Calculations on Se-site Te (Te_Se) (2-fold site) in a sheet of S2 Se2 Sn1 W1 (12.5% Te) with DFT-r2SCAN (remark: doubtful) yield a work function of 5.83 eV.
With DFT-r2SCAN, we obtain for the (110) surface of ScHfCoZn (space group P4mm) (4.5 Å film) a work function of 3.88 eV.
With DFT-PBEsol, we obtain for the (100) facet of tetragonal Ge1 La1 P1 Pd1 (space group P4/nmm) (12.5 Å film) a work function of 3.92 eV.
Calculations on the (11-20) facet of hexagonal Co1 Cu2 Ni1 (space group P-6m2) (6.2 Å film) with DFT-PBEsol yield a work function of 4.62 eV.
Calculations on the (110) facet of tetragonal Al5 Ni2 Pt2 Rh1 (space group P4/mmm) (4.2 Å film) with DFT-r2SCAN yield a work function of 4.90 eV.
Calculations on the (11-20) facet of rhombohedral C1 N3 Nb3 Ti1 (space group R3m) (7.7 Å film) with optB88-vdW yield a work function of 3.95 eV.
With r2SCAN+SOC, we obtain for the (100) surface of BaCaSb (space group P4/nmm) (12.3 Å film) a work function of 2.65 eV.
Calculations on the (10-10) facet of MAX-phase Ti2GaN (12.9 Å film) with DFT-HSE06 yield a work function of 3.88 eV.
With HSE03, we obtain for the (10-10) facet of hexagonal Cd1 Sn1 Yb1 (space group P-62m) (19.4 Å film) a work function of 3.51 eV.
Calculations on the (100) facet of orthorhombic Al1 In2 Sb3 (space group Pmmn) (5.0 Å film) with SOGGA (remark: doubtful) yield a work function of 4.34 eV.
With DFT-HSE06, we obtain for the (010) surface of La6PSb5 (space group C2/m) (13.5 Å film) a work function of 3.76 eV.
With HISS, we obtain for the (001) surface of TiMoSi (space group Pnma) (16.1 Å film) a work function of 4.40 eV.